Simulation summary

Crystal	Symmetry	Case	Method	Strain component in the direction normal to (001) [%]
Ta5V3	#123	+1% biaxial strain in the (001) plane	r2SCAN meta-GGA	-1.076
Pb4SbAsBr2	I-4m2	+4.5% biaxial strain in the (001) plane	r2SCAN meta-GGA	-1.794
PdV5	#123	+1.6% biaxial strain in the (001) plane	r2SCAN meta-GGA	-1.526
α-Ta3Ge	-	+1.5% biaxial strain in the (001) plane	r2SCAN meta-GGA	-1.002
VMo2Si2	#127	-1.2% biaxial strain in the (001) plane	r2SCAN meta-GGA	1.324
SnCuSb2	#122	+0.75% biaxial strain in the (001) plane	r2SCAN meta-GGA	-1.093
GaInCo2Ir2Hf2	#115	-2% biaxial strain in the (001) plane	r2SCAN meta-GGA	1.902
K6ZnCdH10	I-42m	+2% biaxial strain in the (001) plane	r2SCAN meta-GGA	-1.321
chalcopyrite SnCdAs2	-	+3% biaxial strain in the (001) plane	r2SCAN meta-GGA	-3.604
Cr2CuS4	#141	-2% biaxial strain in the (001) plane	DFT (PBEsol)	1.991
ordered RhIn0.25Al0.75	#123	-2% biaxial strain in the (001) plane	r2SCAN meta-GGA	3.139
Al3Nb4	#139	-1.5% biaxial strain in the (001) plane	r2SCAN meta-GGA	1.218
Ni3Ta2	#129	-0.5% biaxial strain in the (001) plane	r2SCAN meta-GGA	0.445
RhK2CsO2	#139	+2% biaxial strain in the (001) plane	HSE06 hybrid DFT	-1.466
Sn3Co2	#116	+2% biaxial strain in the (001) plane	DFT (PBEsol)	-1.772
ordered V3Al0.5Ga0.5	#115	-0.5% biaxial strain in the (001) plane	DFT (PBEsol)	0.805
In3Y6O2	#139	+0.8% biaxial strain in the (001) plane	r2SCAN meta-GGA	-0.705
Rh2Sr2GeSi	#99	-1% biaxial strain in the (001) plane	r2SCAN meta-GGA	1.252
AgCuB2Se4	#82	+1.5% biaxial strain in the (001) plane	HSE06 hybrid DFT	-1.930
rutile RuO2	-	-3% biaxial strain in the (001) plane	r2SCAN meta-GGA	2.155
Ni3VSe4	#111	-1% biaxial strain in the (001) plane	r2SCAN meta-GGA	0.668
ordered LaAs0.8Sb0.2	#139	+0.75% biaxial strain in the (001) plane	r2SCAN meta-GGA	-0.229
InCuAg2S4	#121	+0.8% biaxial strain in the (001) plane	r2SCAN meta-GGA	-1.158
ordered In0.75Ga0.25As	#139	-0.8% biaxial strain in the (001) plane	r2SCAN meta-GGA	0.369
SnPbO3	#140	-0.75% biaxial strain in the (001) plane	HSE06 hybrid DFT	0.644
anatase TiO2	-	+1% biaxial strain in the (001) plane	DFT (PBEsol)	-1.470
TaNb6	I4/mmm	+1.6% biaxial strain in the (001) plane	r2SCAN meta-GGA	-1.819
MoZr4N4	#87	-1.5% biaxial strain in the (001) plane	r2SCAN meta-GGA	0.557
Cu2AgScF8	#82	+2.4% biaxial strain in the (001) plane	HSE06 hybrid DFT	-3.579
In5Ni2Zr	#139	+0.5% biaxial strain in the (001) plane	r2SCAN meta-GGA	-0.461
CrPt2In	P4/mmm	-2.4% biaxial strain in the (001) plane	r2SCAN meta-GGA	2.729
NbTa3Zr2N2	#99	+0.8% biaxial strain in the (001) plane	r2SCAN meta-GGA	-0.699